Computed values

Formula & Symmetry & Method & B$_{0}$ [GPa] \\
\hline
Sc4Hf4SnC6 & P2/m & GGA-PBEsol & 116 \\